Calculated properties

crystal, space group, system, theory, ionization energy [eV]
Li4Cl3Br, R-3m, "(11-20) facet, 9.3 Å film", r2SCAN+D3(BJ), 6.67
BaZnAsF, P4/nmm, "(100) facet, 4.2 Å film", DFT-PBEsol, 3.98
WSSe, Imm2, "two-dimensional crystal, 1 layer", PBE+D3(BJ), 5.31
Ga2Al3P4As, Cm, "(010) facet, 5.8 Å film", DFT-PBEsol, 5.52
wurtzite MgTe, P63mc, "(10-10) facet, 12.0 Å film", DFT-PBEsol, 5.95
MgCdSTe, P3m1, "(11-20) facet, 8.6 Å film", HSE06@PBE, 6.34
GeSi7, Cmm2, "(010) facet, 14.2 Å film, hydrogen-capped", DFT (LDA), 4.58
NaO3Cl, P21/m, "(001) facet, 18.7 Å film", HSE06@PBE, 7.85